DFT results

When the (100) surface of RbK2NbO4 (space group I-42m) (11.8 Å film) is calculated with HISS, the calculated lowest direct band-gap energy E_dir is 5.158 eV.
We ran rev-vdW-DF2 on a (10-10) slab of InBiO2 (about 9 Å thick (on the ordered crystal's own axes), with Au for the outermost Bi) (remark: doubtful) and found that its average DOS within approximately ±0.2 eV of the Fermi level is 0.158 states/eV per atom.
When Pd2Au5AgHg (space group Cm, No. 8) is calculated with r2SCAN meta-GGA, the ρ_calc is 16.09 g cm⁻³, the mean NN distance is 2.825 Å, the unit-cell edge length a is 9.216 Å, the b is 4.145 Å, the unit-cell edge length c is 8.623 Å and the lattice parameter β (conventional cell) is 109.3 °.
We ran DFT (PBEsol) on Zn2MgCdS3Se (space group Pm) and found that its cell volume per atom is 22.1 Å^3/atom.
We ran r2SCAN+D3(BJ) on a freestanding sheet of aluminium monotelluride (AlTe) (space group C2/m, No. 12) (2 layers) and found that its ionisation energy is 5.18 eV.
We ran r2SCAN+D4 on a (0 1 0)-oriented K2HSBr surface (space group P2_1/m, No. 11) (12.0 Å film) and found that its ionisation energy is 5.01 eV.
When a (11-20)-oriented ZrTiC2 surface (space group R-3m, No. 166) (4.8 Å film) is calculated with r2SCAN meta-GGA, the mean NN distance is 2.169 Å, the vertical distance between the film's topmost and bottommost nuclei is 3.144 Å and the shortest nearest-neighbor distance is 2.131 Å.
When a (0 0 1)-oriented ScGaO3 surface (space group C2/c, No. 15) (10.6 Å film) is calculated with HSE06 hybrid DFT, the ionisation energy is 7.31 eV.
We ran PET-OMAD-S (machine-learned potential) on TiZr3Pd2 (space group P4mm, No. 99) and found that its elastic stiffness c44 is 65.87 GPa, its polycrystalline Poisson's ratio ν (Hill average) is 0.387, its vL (polycrystal) is 4.568 km s⁻¹, its isotropic aggregate VS is 1.964 km s⁻¹ and its elastic-constant Debye temperature TD is 249.9 K.
We ran HSE12s on a (10-10)-oriented Ca2RhAl3 surface (space group P6_3/mmc, No. 194) (9.6 Å film) (remark: doubtful: it includes the strain energy of another functional's geometry) and found that its surface formation energy is 0.92 J m⁻².
We ran DFT (PBEsol) on hexagonal close-packed elemental ruthenium (under +1.6% of biaxial strain in the (0001) plane) and found that its average DOS within approximately ±0.4 eV of the Fermi level is 0.817 states/eV per atom.
We ran DFT-LDA on the (110) surface of Ni3Bi2Te2 (space group C2/m) (11.3 Å film) (remark: doubtful: it includes the strain energy of another functional's geometry) and found that its surface formation energy is 0.76 J m⁻².